First-principles data

We ran PBEsol on the strontium zirconium tin oxide Sr2ZrSnO6 (C2/m) and found that its average distance d_avg from Sn to the 6 nearest atoms is 2.064 Å and its average distance d_avg from Zr to the 6 nearest atoms is 2.078 Å.
We ran r2SCAN on the tin tungsten oxide SnWO5 (Pm) and found that its average distance d_avg from Sn to the 6 nearest atoms is 2.066 Å.
When ZrSnGeSiO8 (Pm) is calculated with PBEsol, the average distance d_avg from Sn to the 6 nearest atoms is 2.048 Å and the average distance d_avg from Zr to the 6 nearest atoms is 2.070 Å.
We ran r2SCAN on ZrSnGe4Si2O16 (Cm) and found that its average distance d_avg from Sn to the 6 nearest atoms is 2.044 Å and its average distance d_avg from Zr to the 6 nearest atoms is 2.058 Å.